GGA-PBEsol predicts that CoNi2Si6 (space group Immm) has a ΔE_f of -0.52 eV atom⁻¹.
rSCAN predicts that TiMoRu3Ir3 intermetallic (space group P4mm) (using the TiMoRu3Ni3 cell parameters) has a computed band gap E_g of 0.00 eV.
GGA-PBEsol predicts that Sb4N3F3 (space group C2/m) has a computed band gap E_g of 0.18 eV.
GGA-PBE predicts that the indium gallium arsenide InGaAs2 (space group R-3m) (-1.6% equibiaxial strain in (0001)) has a relative change in the (0001) interplanar spacing of 2.181 %.
PBE+U predicts that the barium strontium vanadium oxide Ba2Sr2V2O9 (space group P63/m) has a cell length a of 5.834 Å and a lattice parameter c of 16.51 Å.
GGA-PBE predicts that WS2 (space group Pa-3) has an average DOS within approximately ±0.4 eV of the Fermi level of 1.030 states/eV per atom.
MACE-MPA-0 (machine-learned potential) predicts that Ag2TaNbO6 (space group R3) has a minimum optical phonon frequency ω_min at the Γ point (imaginary modes negative) of 60.55 1/cm.
HSE06@PBE gives Mg3Zn3S5Se (space group P3m1) (-2.25% uniaxial strain along [11-20]) a computed band gap E_g of 2.78 eV.